Crystal & Space group & System & Method & Result \\
\hline
orthorhombic palladium platinum germanide PdPtGe2 & Pmc21, #26 & - & LDA (VWN) & average DOS within approximately ±0.4 eV of the Fermi level 0.286 states/eV per atom \\
orthorhombic intermetallic TiW & Cmmm, #65 & (100)-oriented surface, 4.7 Å slab & DFT-LDA & electron work function 3.92 eV \\
cubic intermetallic PdRu3 & Pm-3m, #221 & (111)-oriented surface, 8.7 Å slab & MACE-MPA-0 (machine-learned potential) & surface energy γ 1.90 J/m2 \\
AlN & - & sheet & HSEsol & ionization potential (IP) 6.20 eV \\